| Crystal | Symmetry | Method | Remark | Magnetic moment [μB/atom] |
|---|---|---|---|---|
| rhombohedral Ca2C2Te | R-3m, No. 166 | r2SCAN | - | 0.00 |
| tetragonal Ca3SiSe5 | P4_2/mcm, No. 132 | r2SCAN | - | 0.00 |
| Ba3ZrO5 | P-4n2 | r2SCAN | - | 0.00 |
| triclinic La6Co5GeC5 | P-1, No. 2 | r2SCAN | - | 0.00 |
| W3C2 | Pnma | r2SCAN | - | 0.00 |
| Sr7Ga20O34Cl6 | R-3 | r2SCAN | - | 0.00 |
| tetragonal Fe2ZrO4 | I-4, No. 82 | r2SCAN | - | 0.00 |
| tetragonal CuMg3SbF5 | P4/nbm, No. 125 | r2SCAN+rVV10 | - | 0.00 |
| NaScGe2S6 | C2/c | r2SCAN+rVV10 | - | 0.00 |
| monoclinic FeCuAsI | P2_1, No. 4 | r2SCAN+rVV10 | - | 0.00 |
| Sr2MgPbO | P4/mmm | r2SCAN+rVV10 | - | 0.00 |
| hexagonal Zr2Fe3Al | P6_3/mmc, No. 194 | PBEsol | the magnetic order is undecided | 0.00 |
| monoclinic Co2MnSiO6 | P2/c, No. 13 | r2SCAN+U | - | 0.50 |
| orthorhombic MgGa2GeN4 | Cmc2_1, No. 36 | r2SCAN | - | 0.00 |
| orthorhombic RuWO4 | P2_12_12, No. 18 | r2SCAN+rVV10 | - | 0.00 |
| triclinic Li5Mg3GeN5 | P1, No. 1 | r2SCAN | - | 0.00 |
| triclinic LaAgSb2O5 | P-1, No. 2 | r2SCAN+rVV10 | - | 0.00 |
| tetragonal BaNb2Ni | P4/nmm, No. 129 | r2SCAN | - | 0.10 |
| DyCrGeO5 | Pbam | r2SCAN+U | 4f moments left out | 0.00 |
| La3MoO6 | R-3 | r2SCAN+U | the magnetic order is undecided | 0.00 |
| TaMoMn2Fe2Al2 | R-3m | r2SCAN | - | 0.00 |
| Sc3Se5 | C2 | r2SCAN+rVV10 | - | 0.00 |
| rhombohedral CaYPTe | R3m, No. 160 | r2SCAN+rVV10 | - | 0.00 |
| monoclinic ZnCo4Fe6GeO16 | Cm, No. 8 | r2SCAN | the magnetic order is undecided | 1.07 |